DFT results

r2SCAN run on α-WO3 in #130 finished: E − E(P-421m) = -0.11 meV atom⁻¹